Computed values

Q: What does r2SCAN+rVV10 give for SiC(110) (F-43m) grown on RbLaO2(10-14)?
A: The work of separation per unit area is 1.00 J m-2, the shortest interatomic distance across the interface is 1.63 Å and the interface dipole is 2.31 eV.